First-principles data

crystal; space group; system; theory; energy difference ΔE with respect to the unstrained lattice [meV/atom]; longitudinal stress in uniaxial tension (+) or compression (−) [GPa]
HfTiMo2O10; P-1; +2.4% uniaxial strain along [001], other dimensions held; SevenNet-l3i5 (machine-learned potential); 6.390; 5.049